- amorphous InGaZnO4 (cooled at 270 K/ps), 24 In atoms, defect-free, quenched sample 7: r2SCAN (remark: not checked against measurements; a learned potential made the glass) site-to-site standard deviation of the initial-state indium 1s core-level shift 0.26 eV, most negative deviation of the initial-state indium 1s binding energy from its mean -0.56 eV, most positive initial-state In 1s chemical shift from the average binding energy of these indium atoms 0.50 eV